Computed values

[ωB97M-V//r2SCAN+rVV10] methylated amorphous SiO2 as a model for SiOCH, with 2.8 Si–CH3 nm⁻² and 1.4 OH nm⁻², hexamethyldisilazane adsorbed, cell footprint 1.45 nm² (remark: not checked against measurements; one patch of a glass that a learned potential made; the slab may have a lower form): molecular adsorption energy (negative if bound) = -1.00 eV
[HSE06-D3(BJ)//r2SCAN+rVV10] NH2/NH-terminated amorphous Si3N4 (4.3 NH2/nm², 4.3 NH/nm²), thiophene adsorbed, cell footprint 1.16 nm² (remark: not checked against measurements; one patch of a glass that a learned potential made; the slab has a lower form): molecular adsorption energy (negative if bound) = -0.67 eV
[optB88-vdW//r2SCAN+rVV10] Ru(0001) (clean surface), bis(cyclopentadienyl)dihydridomolybdenum adsorbed, cell footprint 1.01 nm² (remark: not checked against measurements; crowded by its periodic images; the adsorbed molecule has a nearly broken bond): molecular adsorption energy (negative if bound) = -3.63 eV